InAl$_{2}$GaAs$_{3}$Sb (P1, No. 1); DFT-PBEsol; E$_{f}$: -0.26 eV per atom
hexagonal Mg$_{2}$Ni; DFT (LDA) (remark: doubtful: it includes the strain energy of another functional's geometry); E$_{f}$: -0.15 eV per atom; vs measured: formation enthalpy = -12.4 kcal/mol (hexagonal, 298 K)
SbNbO$_{4}$ (P$\bar{4}$m2, No. 115); DFT-PBEsol; E$_{f}$: -1.92 eV per atom
Bi2Sb2S3Se3 (R3m); r2SCAN+D3(BJ) (remark: doubtful: it includes the strain energy of another functional's geometry); E$_{f}$: -0.34 eV per atom